Computed values

DFT (LDA) run on Y2ZnSn (P-1, triclinic), arsenic-for-tin substitution (As_Sn), 1 out of 8 (remark: doubtful: it includes the strain energy of another functional's geometry) finished: substitutional energy = -1.2 eV
PET-OMAD-S (machine-learned potential) run on PtPdAgGa (P4mm, tetragonal) finished: enthalpy of formation = -0.4 eV atom⁻¹